Simulation summary

- RbKO (R-3m): r2SCAN+rVV10 bulk elastic modulus 31 GPa
- lithium molybdenum oxide (Li2MoO4) (Pmn2_1): r2SCAN+rVV10 bulk elastic modulus 33 GPa
- uranium iron boride (UFeB2) (Pnma): r²SCAN bulk elastic modulus 152 GPa
- cesium rubidium gold fluoride (CsRbAuF) (Cmcm): r2SCAN+rVV10 bulk elastic modulus 19 GPa
- Co2FeSi (Fm-3m): r²SCAN bulk elastic modulus 227 GPa
- Nb6GeSb (Pm-3): r²SCAN bulk elastic modulus 182 GPa
- chromium titanium nitride (Cr3TiN4) (Pm-3m): r²SCAN bulk elastic modulus 273 GPa
- SrCo2O4 (P21/m): r2SCAN+U bulk elastic modulus 156 GPa
- zirconium cobalt carbide (ZrCoC2) (Amm2): r²SCAN bulk elastic modulus 237 GPa
- NaPH2S4 (P2_1): r2SCAN+rVV10 bulk elastic modulus 14 GPa
- MoSiP (P4/nmm): r²SCAN bulk elastic modulus 190 GPa
- KICl2 (Pbca): r2SCAN+rVV10 bulk elastic modulus 14 GPa
- Nd2Ge2O7 (P2_1/c): r²SCAN bulk elastic modulus 100 GPa
- uranium rhenium carbide (URe3C) (Pm-3m): r²SCAN bulk elastic modulus 304 GPa
- intermetallic YZn12 (I4/mmm): r²SCAN bulk elastic modulus 95 GPa
- copper gallium germanide (CuGaGe) (F-43m): r²SCAN bulk elastic modulus 94 GPa
- copper rhenium nitride (CuReN2) (P6_3/mmc), spin-unpolarized: r²SCAN bulk elastic modulus 273 GPa
- Be2Th3Si2O4 (I4/mmm): r²SCAN bulk elastic modulus 135 GPa
- Co2ZnSi (Fm-3m): r²SCAN bulk elastic modulus 214 GPa
- SiSeS (Pna2_1): r2SCAN+rVV10 bulk elastic modulus 29 GPa
- intermetallic KBaBi (P6_3/mmc): r2SCAN+rVV10 bulk elastic modulus 23 GPa
- sodium bismuth indium oxide (NaBi2InO6) (P3): r²SCAN bulk elastic modulus 104 GPa
- BiNbO4 (P-1): r²SCAN bulk elastic modulus 88 GPa
- potassium tantalum oxide (KTaO3) (Pm-3m): r²SCAN bulk elastic modulus 209 GPa; vs observed: bulk modulus 235 GPa (cubic perovskite, adiabatic)
- lanthanum silver protactinium oxide (La2AgPaO6) (P6_3/mmc): r²SCAN bulk elastic modulus 134 GPa
- CsTaB2O6 (P-62m): r²SCAN bulk elastic modulus 119 GPa
- Na4H(OH)3 (Cm): r²SCAN bulk elastic modulus 33 GPa
- La2InGe2 (P4/mbm): r²SCAN bulk elastic modulus 61 GPa
- Mg2ZnF6 (P42/mnm): r²SCAN bulk elastic modulus 109 GPa
- kappa-Co3AlC: r²SCAN bulk elastic modulus 224 GPa
- lithium vanadium nitride (LiV3N4) (Cmmm): r²SCAN bulk elastic modulus 238 GPa
- ZrIBr (P-6m2): r2SCAN+rVV10 bulk elastic modulus 32 GPa